{"formula": "ZrBeSi", "sg": "P63/mmc", "case": "(20-23) surface", "xc": "r²SCAN", "E_surf [J/m2]": 2.22}
{"formula": "Sc4Mo3", "sg": "R-3", "xc": "revTPSS", "net spin moment [Bohr magnetons per atom]": 0.00}
{"formula": "Pd2GeAs", "sg": "Pmn21", "xc": "anisotropic Eliashberg theory in r²SCAN", "Tc within anisotropic Migdal-Eliashberg theory at the r2SCAN level [K]": 1.8}
{"formula": "orthorhombic ordered CdSe0.25S0.75", "sg": "Pmn21", "xc": "a photodiode's simulation (drift-diffusion, with HSE06's gap and AMSET on r²SCAN's bands)", "photodetector bandwidth [GHz]": 32.21, "η × f_3dB [GHz]": 31.74, "photodiode saturation current density [A/cm²]": 5591.5, "quantum efficiency at a wavelength of 405 nm [%]": 99}
{"formula": "triclinic LaNiO2(O2)", "sg": "P-1", "xc": "r²SCAN+U", "computed direct gap E_g^dir [eV]": 1.43, "computed band gap with SOC [eV]": 1.08}
{"formula": "VO", "sg": "P-1", "xc": "SCAN", "ρ_calc [g/cm³]": 5.02, "expt.": "VO (Fm-3m): density 5.758 g/cm³"}
{"formula": "orthorhombic GeWO4", "sg": "Cmmm", "xc": "r²SCANh", "formation energy from the elements [eV/atom]": -1.90}
{"formula": "Lu2Cu3Zn8Al6", "sg": "R-3m", "xc": "r²SCAN", "formation energy from the elements [eV/atom]": -0.29}
{"formula": "monoclinic Ba6PtGeP", "sg": "C2", "xc": "r²SCAN", "remark": "the magnetic order is undecided", "net spin moment [Bohr magnetons per atom]": 0.10}
{"formula": "tetragonal CuAlGeSiAs4", "sg": "I-4", "xc": "r²SCAN", "ρ_calc [g/cm³]": 4.72, "E_compound − E_competing phases [meV atom⁻¹]": 3, "energy of cohesion [eV/atom]": 3.65}
{"formula": "hexagonal ordered Ta1.5Nb1.5Te4", "sg": "P-6", "xc": "r²SCAN", "lowest Drude plasma frequency in any crystal direction [eV]": 0.55, "largest plasma energy ħω_p along any direction [eV]": 3.01, "ω_p,a [eV]": 0.55, "plasma energy along the b direction [eV]": 0.55, "c-axis plasma frequency [eV]": 3.01, "rms Fermi velocity [10⁵ m/s]": 2.68}
{"formula": "trigonal Co2Al2Si (01-11) surface", "sg": "P-3m1", "case": "spin-restricted", "xc": "r²SCAN", "E_surf [J/m2]": 1.99}